1. manganese(II) sulfide (MnS) in P6_3/mmc, #194: GGA-PBE largest spin moment on one atom 3.934 μB [measured: MnS (α, Fm-3m): ordered moment = 5 μB (for Mn, 4.2 K)]